DFT results

Al2GeO6Si (P31m)
functional: SevenNet-l3i5 (machine-learned potential)
Hill shear modulus: 67.52 GPa
Hill-averaged Young's modulus: 171.6 GPa
maximum zone-centre vibrational frequency of the computational cell: 786.6 cm-1
AlGeO3–AlSiO3 mixing energy (P-31m endmembers as reference): -16.20 meV per atom
Poisson's ratio (Hill): 0.271
speed of sound (longitudinal, polycrystalline): 7.780 km s⁻¹

Cd5Hg6Se4Te8Zn (Fmm2)
functional: Stillinger-Weber (force field)
Hill shear modulus: 19.11 GPa
Hill-averaged Young's modulus: 50.45 GPa
maximum zone-centre vibrational frequency of the computational cell: 280.4 cm-1
Hg3Zn3Se2Te4–Hg3Cd3Se2Te4 mixing energy (Pmm2 endmembers as reference): 1.529 meV per atom
Poisson's ratio (Hill): 0.320
speed of sound (longitudinal, polycrystalline): 3.208 km s⁻¹

I6K2Mn (Fm-3m)
functional: PET-OMat-S (machine-learned potential)
Hill shear modulus: 3.89 GPa
Hill-averaged Young's modulus: 10.39 GPa
elastic tensor component C11: 13.90 GPa
elastic tensor component C12: 8.76 GPa
elastic tensor component C44: 5.15 GPa
maximum zone-centre vibrational frequency of the computational cell: 204.3 cm-1

Cd5Hg4S6Te4Zn (Cm)
functional: Stillinger-Weber (force field)
Hill shear modulus: 24.58 GPa
Hill-averaged Young's modulus: 64.25 GPa
maximum zone-centre vibrational frequency of the computational cell: 404.0 cm-1
Hg2Cd3S3Te2–Hg2Zn3S3Te2 mixing energy (R3m endmembers as reference): -9.049 meV per atom
Poisson's ratio (Hill): 0.307
speed of sound (longitudinal, polycrystalline): 3.714 km s⁻¹

C4Cr2NbTa (R-3m)
functional: SevenNet-0 (machine-learned potential)
Hill shear modulus: 92.58 GPa
Hill-averaged Young's modulus: 245.9 GPa
elastic tensor component C11: 386.0 GPa
elastic tensor component C12: 204.3 GPa
elastic tensor component C13: 172.4 GPa
elastic tensor component C33: 303.0 GPa

CuHLiPS4 (P1)
functional: PET-OMAD-S (machine-learned potential)
Hill shear modulus: 16.04 GPa
Hill-averaged Young's modulus: 41.25 GPa
maximum zone-centre vibrational frequency of the computational cell: 1753 cm-1
Poisson's ratio (Hill): 0.286
speed of sound (longitudinal, polycrystalline): 4.378 km s⁻¹
vt (polycrystal): 2.397 km s⁻¹

Ag4BaSb2 (P42/mnm)
functional: PET-OMAD-S (machine-learned potential)
Hill shear modulus: 16.08 GPa
Hill-averaged Young's modulus: 44.40 GPa
elastic tensor component C11: 69.79 GPa
elastic tensor component C12: 60.41 GPa
elastic tensor component C13: 50.06 GPa
elastic tensor component C33: 102.2 GPa

BrCl5Rb2Ti (I4mm)
functional: HSE06
Hill shear modulus: 5.85 GPa
Hill-averaged Young's modulus: 14.92 GPa
Rb2TiBr6–Rb2TiCl6 mixing energy (Fm-3m endmembers as reference): 1.680 meV per atom
Poisson's ratio (Hill): 0.276
speed of sound (longitudinal, polycrystalline): 2.536 km s⁻¹
vt (polycrystal): 1.412 km s⁻¹

CoMgSn (P4/nmm)
functional: MACE-MPA-0 (machine-learned potential)
Hill shear modulus: 18.31 GPa
Hill-averaged Young's modulus: 50.59 GPa
elastic tensor component C11: 126.8 GPa
elastic tensor component C12: 24.82 GPa
elastic tensor component C13: 49.36 GPa
elastic tensor component C33: 146.5 GPa

GeSiSn2 (P21/m)
functional: PBEsol
Hill shear modulus: 32.38 GPa
Hill-averaged Young's modulus: 81.37 GPa
Poisson's ratio (Hill): 0.257
hardness (Vickers, empirical estimate): 4.889 GPa
speed of sound (longitudinal, polycrystalline): 4.411 km s⁻¹
vt (polycrystal): 2.524 km s⁻¹

Al3GaP3Sb (Amm2)
functional: HSE06
Hill shear modulus: 46.20 GPa
Hill-averaged Young's modulus: 116.0 GPa
Poisson's ratio (Hill): 0.255
hardness (Vickers, empirical estimate): 6.976 GPa
speed of sound (longitudinal, polycrystalline): 6.450 km s⁻¹
vt (polycrystal): 3.699 km s⁻¹

HfO6Zr5 (P-62m)
functional: PBEsol
Hill shear modulus: 127.0 GPa
Hill-averaged Young's modulus: 318.6 GPa
elastic tensor component C11: 364.2 GPa
elastic tensor component C12: 110.9 GPa
elastic tensor component C13: 153.7 GPa
elastic tensor component C33: 380.7 GPa

BaCd2K2Te4 (C2/m)
functional: SevenNet-0 (machine-learned potential)
Hill shear modulus: 4.66 GPa
Hill-averaged Young's modulus: 12.40 GPa
Poisson's ratio (Hill): 0.331
speed of sound (longitudinal, polycrystalline): 2.045 km s⁻¹
vt (polycrystal): 1.028 km s⁻¹
Debye temperature (elastic): 100.5 K

MgO8V2Zn2 (C2/m)
functional: HSE06
Hill shear modulus: 56.68 GPa
Hill-averaged Young's modulus: 148.0 GPa
Mg3V2O8–Zn3V2O8 mixing energy (R-3m endmembers as reference): -1.646 meV per atom
Poisson's ratio (Hill): 0.306
speed of sound (longitudinal, polycrystalline): 6.758 km s⁻¹
vt (polycrystal): 3.575 km s⁻¹

Ti7FeCo5 (Cm)
functional: SevenNet-0 (machine-learned potential)
Hill shear modulus: 25.13 GPa
Hill-averaged Young's modulus: 71.49 GPa
maximum zone-centre vibrational frequency of the computational cell: 281.3 cm-1
Ti7Co6–Ti7Fe6 mixing energy (R-3m endmembers as reference): -3.221 meV per atom
Poisson's ratio (Hill): 0.422
speed of sound (longitudinal, polycrystalline): 5.366 km s⁻¹

CoFeGa2Hf2Ir2 (P-4m2)
functional: SevenNet-0 (machine-learned potential)
Hill shear modulus: 15.29 GPa
Hill-averaged Young's modulus: 44.71 GPa
elastic tensor component C11: 228.9 GPa
elastic tensor component C12: 168.0 GPa
elastic tensor component C13: 192.1 GPa
elastic tensor component C33: 201.1 GPa